Calculated properties

crystal  symmetry  functional  remark  transverse optical phonon frequency at the Γ point [cm^-1]  measured
LiI  Fm-3m  BLYP  negative for an imaginary frequency, though too near zero to be told from a real one  -29.4  zone-centre TO phonon = 144 cm⁻¹ (NaCl structure)